Simulation summary

tetragonal Ti2Zn2In (I4/mmm) by r²SCAN => K0 106 GPa
orthorhombic TcP3 (Pnma), (301) slab by r²SCAN => specific surface energy 1.48 J/m^2
tetragonal Ti4ZnGa5 (P4/m), (130) slab by r²SCAN => specific surface energy 1.57 J/m^2
UMg3Ni8 (R3m) by r²SCAN => atomic volume 13.3 Å^3/atom
tetragonal AlRu2O6 (P42/mnm), j: 0.2, double counting: following, bands: r2scan, kelvin: 600 by r2SCAN+DMFT at 600 K with J = 0.2 eV, paramagnetic => PM-state E_gap (DMFT) 0.0 eV, DFT+DMFT mass enhancement factor 1.39, Sommerfeld parameter γ per f.u. in dynamical mean-field theory (DMFT) 31.7 mJ/(mol K²), largest screened local moment along one axis from paramagnetic DMFT 0.38 μ_B, largest DMFT instantaneous local moment m_inst along the spin quantisation axis 1.57 μ_B
tetragonal Mn5CuGa4 (P4/mmm), double counting: fixed, bands: pbesol, kelvin: 600 by PBEsol+DMFT at 600 K with a fixed double counting, paramagnetic => PM-state E_gap (DMFT) 0.0 eV, largest screened local moment along one axis from paramagnetic DMFT 3.38 μ_B, largest DMFT instantaneous local moment m_inst along the spin quantisation axis 3.56 μ_B
MnPt2Se6 (C2/m) by r²SCAN => net magnetic moment μ 0.00 μB/atom
tetragonal Al2CS (I-42d) by derived from r2SCAN and from AFQMC on cohesion (with the RPA's size correction) => AFQMC cohesive energy density 0.3408 eV/Å³
monoclinic POBr2F (phosphoryl dibromide fluoride) (P21/c), (011) slab by r2SCAN+rVV10 (remark: perhaps lowered by a distortion) => specific surface energy 0.11 J/m^2
orthorhombic Ag3PS4 (silver tetrathiophosphate) (Pmn21) by r²SCAN => K0 44 GPa
Sc4Pt7Si2 (Pbam), (110) surface by r²SCAN => specific surface energy 1.94 J/m^2
Cu2ZnSnSe2S2 (Fmm2) by r²SCAN => K0 70 GPa
monoclinic RbSbS3 (P21) by HSE06's gap, shifted by Allen-Heine-Cardona theory (r2SCAN) and a learned potential's expansion (of a structure that only it relaxed) => renormalised energy gap at 300 K based on r2SCAN phonons 2.16 eV
rhombohedral TeS2 (tellurium disulfide) (R-3m) by r2SCAN+rVV10 => K0 32 GPa
orthorhombic P2O3F4 (diphosphoryl tetrafluoride) (Cmcm) by G0W0@r2SCAN => theoretical smallest direct gap from G0W0 with spin-orbit coupling 10.93 eV, theoretical Eg,dir − Eg (G0W0+SOC) 0.05 eV
rhombohedral SbSiSe3 (R-3) by HSE06 => theoretical minimum direct energy gap 0.98 eV